DFT results

low-density amorphous structure of InGaZnO₄ at 5.24 grams per cubic centimetre, Ga atom (neighbours O at 1.83, 1.86, 1.87 and 1.93 Å; nearest metal Zn at 2.96 Å; 3.72 Å from the defect) at an O vacancy (charge +2; the missing O was bonded to 1 In and 2 Ga; nearest metals Ga at 1.9 Å, Ga at 2.0 Å, In at 2.6 Å, In at 3.0 Å and Zn at 3.5 Å) by LAK on r2SCAN geometries (remark: such values missed their lab check; a learned potential made the glass) → gallium-71 quadrupolar coupling C_Q 19.3 MHz, quadrupole asymmetry parameter η 0.83